Compound & Space group & Method & Mean density of states in a window of roughly ±0.4 eV centred on E$_F$ [states/eV per atom] \\
\hline
ZrTiVN$_3$ & P3m1, no. 156 & PBE & 0.521 \\